r²SCAN gives PdNi5Te6Se2 in R3m (+1% biaxial strain in the (0001) plane) a N(E) within ~0.4 eV of EF of 0.596 states/eV per atom, an E_strain of 1.387 meV atom⁻¹ and a ⟨σ∥⟩ (tension positive) of 1.160 GPa.

BEEF-vdW predicts that tetragonal Cs2VF2I4 in I4/mmm has a magnetization M of 0.11 μB per atom.